{"formula": "tetragonal Co1 O6 Sn1 Sr2", "sg": "P4/mmm, #123", "case": "119Sn Mössbauer parameters", "xc": "r2SCAN", "Sn Mössbauer isomer shift with respect to CaSnO3 or SnO2 [mm/s]": -0.04, "nuclear quadrupole splitting of Sn [mm/s]": -0.72, "Sn-site V_zz [×10²¹ V/m²]": 8.65, "tin electric field gradient (EFG) asymmetry parameter": 0.05}
{"formula": "tetragonal Pt1 Ta1", "sg": "P4/mmm, #123", "xc": "r2SCAN", "remark": "metallic, and in good metals electrons carry most of the heat", "Wiedemann–Franz estimate of κ_e at T = 300 K [W m⁻¹ K⁻¹]": 73, "B/G": 2.08, "longitudinal elastic wave velocity (v_l) [km s⁻¹]": 4.76, "transverse sound velocity [km s⁻¹]": 2.58, "Debye-averaged speed of sound [km s⁻¹]": 2.88, "characteristic Debye temperature Θ [K]": 339, "κ_min [W m⁻¹ K⁻¹]": 0.86}
{"formula": "monoclinic Br1 F8 Na2", "sg": "C2/m, #12", "xc": "HSE06", "calculated minimum direct band gap [eV]": 3.67}
{"formula": "orthorhombic H1 N1 Na2 O3 S1", "sg": "Pccn, #56", "xc": "r2SCAN", "electron effective mass [m_e]": 0.78}
{"formula": "Sr2Ag3GaAl4", "sg": "P-4m2", "xc": "r2SCAN", "spectral reflectance R(λ) at 450 nm [%]": 50, "spectral reflectance R(λ) at 550 nm [%]": 68, "spectral reflectance R(λ) at 633 nm [%]": 69, "spectral reflectance R(λ) at 650 nm [%]": 67}
{"formula": "wurtzite aluminum arsenide", "xc": "r2SCAN", "r2SCAN gap without SOC [eV]": 2.13, "experimental value": "AlAs (F-43m): band gap 2.2 eV (298 K)"}
{"formula": "MnAu4", "sg": "Immm", "xc": "r2SCAN", "N(E_F) including spin-orbit coupling [per eV per atom]": 0.28}
{"formula": "orthorhombic Ce2 La1 Li1 N4", "sg": "Cmcm, #63", "xc": "r2SCAN", "average Bader volume of Li [Å³]": 2.9, "average Bader volume of La [Å³]": 20.3, "average Bader volume of Ce [Å³]": 16.5, "average Bader volume of N [Å³]": 15.7}
{"formula": "orthorhombic Al1 B4 Sc3", "sg": "Pmmm, #47", "xc": "r2SCAN", "real part of the dielectric function at 633 nm": 3.9, "imaginary relative permittivity (2nk) at 633 nm": 13}
{"formula": "monoclinic Au4 La3 Ni2", "sg": "C2/m, #12", "xc": "r2SCAN", "worst-axis ρ_0λ [×10⁻¹⁶ Ω m²]": 19.2}
{"formula": "orthorhombic B10 Cr1 La2", "sg": "Pbam, #55", "xc": "r2SCAN", "La 5d PDOS at E_F (states/eV/La atom)": 0.35, "La 4f PDOS at E_F (states/eV/La atom)": 0.072, "Cr 3d PDOS at E_F (states/eV/Cr atom)": 0.47, "B 2p PDOS at E_F (states/eV/B atom)": 0.071}
{"formula": "monoclinic As1 Ca4 Cl1 Te2", "sg": "P2/m, #10", "xc": "r2SCAN+rVV10", "cell volume per atom [Å^3/atom]": 28.9}